{"compound": "ilmenite-type ZnMnO3", "system": "(01-12) surface, against: CdTe", "method": "band alignment (HSE06, as a correction to r2SCAN+rVV10)", "conduction-band discontinuity ΔEC with respect to CdTe (HSE06 hybrid functional) [eV]": 0.08, "valence-band discontinuity ΔEv seen by holes from CdTe (HSE06 hybrid functional) [eV]": 1.73, "minimum band offset relative to CdTe (HSE06) [eV]": 0.08}
{"compound": "Cu4Al4(TeO4)(SO4)7", "space_group": "Cm", "system": "(20-1) surface", "method": "r2SCAN meta-GGA", "specific surface energy [J/m²]": 0.15}
{"compound": "NdSI", "space_group": "R-3m", "method": "r2SCAN+rVV10", "G-modulus [GPa]": 11, "elastic modulus [GPa]": 29}
{"compound": "HfFeAl5", "space_group": "P4/mmm", "method": "r2SCAN meta-GGA", "√⟨v_F²⟩ [10⁵ m/s]": 4.31, "plasma frequency along the a axis [eV]": 3.89, "plasma frequency along the b axis [eV]": 3.89, "c-axis plasma frequency [eV]": 3.05}
{"compound": "La5Au2", "space_group": "C2/c", "system": "(310) surface", "method": "r2SCAN meta-GGA", "remark": "perhaps lowered by a distortion", "specific surface energy [J/m²]": 0.89}
{"compound": "beta-CdP2", "space_group": "P43212", "system": "(101) surface", "method": "r2SCAN meta-GGA", "specific surface energy [J/m²]": 0.72}
{"compound": "tetragonal PTO", "method": "r2SCAN meta-GGA", "bulk modulus [GPa]": 73, "experiment": "bulk modulus 88 GPa (tetragonal perovskite, single crystal, Brillouin light scattering)"}
{"compound": "zircon-type hafnium silicate", "system": "(100) surface", "method": "the study of adsorption in HSE06 (starting from r2SCAN's structures)", "HSE06 adsorption energy of CO [eV]": -0.38, "HSE06 adsorption energy of H2O [eV]": -0.95, "E_ads(CO) − E_ads(H2O) (HSE06) [eV]": 0.57}
{"compound": "Sr7CdMn4Sb4O24", "space_group": "P1", "method": "HSE06 hybrid DFT", "mean atomic volume [Å³/atom]": 12.3}
{"compound": "Ca7ZnV8O16", "space_group": "C2/m", "method": "r2SCAN meta-GGA", "bulk modulus [GPa]": 154}
{"compound": "Mn3Pt7", "space_group": "Cmmm", "method": "r2SCAN meta-GGA", "G-modulus [GPa]": 88, "elastic modulus [GPa]": 232}
{"compound": "Pd6CuSb", "space_group": "C2/m", "system": "(112) surface", "method": "r2SCAN meta-GGA", "specific surface energy [J/m²]": 1.31}
{"compound": "wolframite-type scandium tantalate", "method": "r2SCAN meta-GGA", "self-trapped hole (STH) level above Ev [eV]": 1.75, "hole self-trapping energy [eV]": 0.593}
{"compound": "Y11Ir4Tl9", "space_group": "Cmmm", "system": "(010) surface", "method": "r2SCAN meta-GGA", "specific surface energy [J/m²]": 1.06}
{"compound": "M'-type lutetium tantalate", "method": "r2SCAN meta-GGA", "crystallographic density Dx [g/cm^3]": 9.77, "cohesive energy per atom [eV/atom]": 7.47, "experiment": "LuTaO4 (phase not stated): density 9.75 g/cm³"}
{"compound": "wolframite indium niobate", "method": "HSE06 hybrid DFT", "min[E_CB2(k) − E_CB1(k)] for k near the CBM (HSE06, up to 5 eV) [eV]": 0.10}